Calculated properties

α-cristobalite SiO2(101) with 4.9 single silanols per nm², band of the symmetric N-C stretch of CH3 bonded to N (mixed with the rock of CH3 bonded to N; 3 modes per cell) at the reacting site after the step B-O-H* + Hf(NMe2)4 → B-O-Hf(NMe2)3* + HNMe2 (earlier: BCl3 binds at O-H and loses Cl as HCl, then H2O replaces the grafted group's Cl with OH, releasing HCl (twice)), 1.6 nm² cell | r2SCAN+rVV10 (remark: such values missed their lab check in r2SCAN+rVV10; the product may have lower forms) | intensity-weighted harmonic frequency ΣI_iω_i/ΣI_i 968 1/cm | harmonic vibrational frequency upon H-to-D isotopic substitution 833 1/cm
clean Mo(110) surface, band of the antisymmetric deformation of CH3 bonded to N (the lower in wavenumber of 2 such; 2 modes per cell) at the reacting site after the step SiMe3(NMe2) → SiMe3* + NMe2*, 1.1 nm² cell | rev-vdW-DF2 (remark: such values missed their lab check in r2SCAN+rVV10; the product may have lower forms) | intensity-weighted harmonic frequency ΣI_iω_i/ΣI_i 1339 1/cm
Si0.5Ge0.5(100) with OH bonded to each dimer's Si and H bonded to its Ge, alternating from side to side along the dimer row, band of the Ge-H stretch of GeH bonded to Ge and two Si (one mode per cell) at the reacting site after the step O-H* + MoO2Cl2 → O-MoO2Cl* + HCl, 1.2 nm² cell | r2SCAN+rVV10 (remark: one random arrangement of the alloy; the product may have lower forms) | ω_harm 2100 1/cm | Morse-corrected vibrational frequency 2022 1/cm | harmonic vibrational frequency upon H-to-D isotopic substitution 1495 1/cm
HfO2(-111) (monoclinic, hydroxylated, terminal OH 2.3/nm², bridging OH 2.3/nm²), band of the bend of OH bonded to two Hf (the higher in wavenumber of 2 such; 2 modes per cell) at the reacting site before the step O-H* + SiH3(NSi2H6) → O-SiH3* + disilazane, 1.3 nm² cell | PBEsol (remark: such values missed their lab check in r2SCAN+rVV10) | intensity-weighted harmonic frequency ΣI_iω_i/ΣI_i 1139 1/cm
GaN, Cd dopant on a Ga site neighboring a B dopant on a Ga site (CdGa–BGa), charge -1, C1 symmetry, local vibrational mode: the 2nd highest of 7 | PBEsol at r2SCAN's lattice (remark: may lie within the host's longitudinal optical band) | harmonic vibrational wavenumber 746 1/cm
clean Si(001)-2×1, band of the antisymmetric Si-C stretch of C bonded to four Si (mixed with the rock of SiH3 bonded to Si; rock of SiH2 bonded to C and Si; the lower in wavenumber of 2 such; one mode per cell) at the reacting site after the step Si2H6(g) → Si2H5* + H* (at the two atoms of one dimer (bare Si and bare C)), 2.4 nm² cell | PBEsol (remark: the product may have lower forms; less sure, as it couples to atoms that were held) | ω_harm 508 1/cm
InGaZnO4 (amorphous, surface OH: 6.9 nm⁻²), band of the antisymmetric N-C stretch of CH2 bonded to C and N (mixed with the rock of CH3 bonded to C; one mode per cell) at the reacting site before the step O-SiH2(NEt2)* + H2O → O-SiH2(OH)* + HNEt2 (earlier: SiH2(NEt2)2 binds at O-H and loses NEt2 as HNEt2), 1.2 nm² cell | rev-vdW-DF2 (remark: such values missed their lab check in r2SCAN+rVV10; one small patch, and a learned potential made the glass) | ω_harm 1152 1/cm
Ru(0001), with a quarter layer of O in hcp hollows (2×2), band of the C-H stretch of CH3 bonded to N (the higher in wavenumber of 2 such; one mode per cell) at the reacting site after the step SiMe3(NMe2) → SiMe3* + NMe2*, 1.0 nm² cell | r2SCAN+rVV10 (remark: such values missed their lab check in r2SCAN+rVV10; the product may have lower forms) | ω_harm 2983 1/cm | Morse-corrected vibrational frequency 2850 1/cm | harmonic vibrational frequency upon H-to-D isotopic substitution 2170 1/cm
otherwise Cl-covered Ge(001)-2×1, band of the Ge-H stretch of GeH bonded to three Ge (one mode per cell) at the reacting site after the step SiH4(g) → SiH3* + H* (at the two atoms of one dimer (bare Ge and bare Ge)), 2.6 nm² cell | PBEsol (remark: the product may have lower forms) | ω_harm 2036 1/cm
InP, H interstitial neighboring a Mg dopant on an In site (H_{i}–Mg_{In}), charge 0, C3v symmetry, local vibrational mode: the 4th highest of 8, mostly of atoms other than the defect's H and Mg | r²SCAN (remark: the cell may be too small; may lie within the host's longitudinal optical band) | harmonic vibrational wavenumber 346 1/cm
bromellite (BeO), H interstitial neighboring a B dopant on a Be site (H_{i}–B_{Be}), charge -4, C1 symmetry, local vibrational mode: the 2nd highest of 2, a bend or wag of H across its bond to B | PBEsol at r2SCAN's lattice (remark: the structure may be metastable in r2SCAN) | harmonic vibrational wavenumber 1156 1/cm
AlAs, H interstitial neighboring an As vacancy (H_{i}–V_{As}), charge +2, C3v symmetry, local vibrational mode: the 2nd highest of 3, a bend or wag of H across its bond to Al, 2-fold degenerate | PBEsol at r2SCAN's lattice | harmonic vibrational frequency (64-site supercell, single k-point) 508 1/cm